Calculated properties

ωB97X-D3(BJ) gives the ligand redistribution CoCl2(g) + Si2H6(g) → CoHCl(g) + SiH3SiH2Cl(g) an activation entropy at 298 K and 1 bar from separated reactants, quartet path of -149.6 J/(mol K) and a zero-point part of the activation enthalpy, quartet route, from infinitely separated reactants of 4.8 kJ mol⁻¹.
HISS predicts that Vac_Te in zinc telluride (net spin 1 μB at charge +1 and 0 μB at charge 0) (remark: one charge is never the lowest (negative U); one vibration describes it poorly; other motions may carry the capture; from an extrapolated curve; such barriers missed their lab check, and real ones can be far lower) has a Marcus activation energy for electron capture by the defect in charge state +1 of 0.08 eV.
HSE06 on r²SCAN geometries gives an O atom (bonded to 3 Ga; 2.64 Å from the defect) at interstitial H (charge -1; as H on metal; nearest metals Ga at 1.5 Å, Zn at 2.1 Å, Ga at 2.7 Å, Zn at 2.9 Å and Ga at 3.1 Å) in amorphous Ga-Zn mixed oxide with a molar Ga-to-Zn ratio of 1:1 (remark: such values missed their lab check; a learned potential made the glass; usually not the lowest form at this charge; includes a lasting rearrangement of the glass) a ¹⁷O quadrupolar coupling constant C_Q of 5.26 MHz.
r²SCAN with semicore states predicts that an O atom (bonded to 3 Ga at 1.87 to 2.02 Å) in amorphous Ga2O3 (defect-free, quenched sample 6) (remark: such values missed their lab check; a learned potential made the glass) has a ¹⁷O quadrupolar coupling constant C_Q of 4.33 MHz.
rev-vdW-DF2 gives SiClI on Si-terminated Mo5Si3(110) (remark: this method missed its lab check) a formation energy referenced to gas-phase HCl, SiH4, HI and H2 of -2.82 eV.
DD-PBE0 on HSE06 geometries gives Al on C's site next to a vacancy of C in C (Fd-3m) (charge -2, spin 1/2, about C2h symmetry, nucleus: C with 4 C at 1.52 to 1.56 Å, 1.52 Å from the atom with the most spin, mean of 4 alike) a carbon-13 contact hyperfine coupling of -5.40 MHz, a b(¹³C) (where A∥ = a + 2b) of 1.62 MHz and an integrated spin magnetization in the atom's Voronoi volume of 0.006 electrons.
PBEsol on HSE06 geometries predicts that C on O's site next to Ti on Zr's site in monoclinic ZrO2 (P21/c) (charge +1, spin 1/2, on the O site with 3 Zr at a mean 2.09 Å, about C1 symmetry, nucleus: C with 1 O at 1.37 Å, 1 Ti at 1.97 Å and 2 Zr at 2.39 to 2.69 Å, part of the defect and with the most spin) (remark: this charge is never the stable one) has a carbon-13 contact hyperfine coupling of 39.0 MHz, a b(¹³C) (where A∥ = a + 2b) of 44.5 MHz and an integrated spin magnetization in the atom's Voronoi volume of 0.505 electrons.
LAK on r²SCAN geometries gives an O atom (bonded to 3 In; to 4 In without the defect; 3.84 Å from the defect) at an O vacancy (charge +2; the missing O was bonded to 2 In and 1 Ga; nearest metals Ga at 1.3 Å, In at 2.4 Å, In at 2.5 Å, Zn at 2.9 Å and In at 3.3 Å) in a-InGaZnO (In:Ga:Zn = 10:1:1) (remark: such values missed their lab check; a learned potential made the glass; includes a lasting rearrangement of the glass) a ¹⁷O quadrupolar coupling constant C_Q of 3.00 MHz.
r²SCAN+rVV10 predicts that the band of the Si-O stretch of OH bonded to Si (4 modes per cell) at the reacting site before the step O-H* + Hf(NMe2)4 → O-Hf(NMe2)3* + HNMe2 on β-Si3N4(0001) surface terminated with 6.0 OH and 6.0 NH per nm² (1.5 nm² cell) (remark: not checked against measurements) has an infrared band strength per cell for out-of-plane polarisation of 200 km/mol.
rev-vdW-DF2//r²SCAN+rVV10 predicts that the etch step (*Si)3Si(CH3) + HCl(g) → (*Si)3SiCl + CH4(g) (HCl replacing CH3) on CH3-functionalized silicon (111) with a single Si-CH3 bond at each outermost atom (1.15 nm² cell) (remark: not checked against measurements) has an energy of adsorption before reaction (negative = favourable) of -0.14 eV, a reaction energy from separated reactants to separated products of -1.28 eV, a reaction energy before product desorption (relative to isolated reactants) of -1.38 eV and an E_des of the gaseous product of 0.10 eV.
LAK on r²SCAN geometries predicts that an O atom (bonded to 2 Ga and 1 Zn at 1.80 to 2.19 Å) in a-InGaZnO (In:Ga:Zn = 1:4:1) (defect-free, quenched sample 4) (remark: such values missed their lab check; a learned potential made the glass) has a ¹⁷O quadrupolar coupling constant C_Q of 6.01 MHz.
DFT-PBEsol gives the Σ = 5 (210) symmetric tilt boundary about [001] in fcc copper decorated with substitutional phosphorus (one P atom per 0.14 nm² of boundary, pulled along its normal at 0 K with the lateral lattice held, 30-site bicrystal 3.6 Å across at its narrowest with boundaries 12 Å apart) (remark: not checked against measurements) a relative change in ideal tensile strength σ_max from the clean-boundary value of -23.2 %.